rearranged form of bare monoclinic HfO2(001), then modified (O replaced by 2 Cl: 5.7 per nm²), recoil ejection of HfCl4 from the surface, kick along the outward normal to the group HfCl4 as a whole with ligands that it shared with its neighbours, which has 1 Hf-O and 2 Cl-Hf bonds to the surface and whose Hf lies 1.98 Å below the highest atom, 1.06 nm² cell at 0 K, one trajectory after a recoil of 3.703 eV | r²SCAN molecular dynamics (remark: may be off, as the trajectory didn't conserve energy well) | sum of the sphere-projected local magnetic moments on the HfCl4 at 38.04 fs 0.00 μB | sum of the sphere-projected local magnetic moments on the HfCl4 at 83.04 fs 0.00 μB | sum of the sphere-projected local magnetic moments on the HfCl4 at 152.04 fs 0.00 μB | sum of the sphere-projected local magnetic moments on the HfCl4 at 233.04 fs 0.00 μB | sum of the sphere-projected local magnetic moments on the HfCl4 at 320.03 fs 0.00 μB | sum of the sphere-projected local magnetic moments on the HfCl4 at 407.03 fs 0.00 μB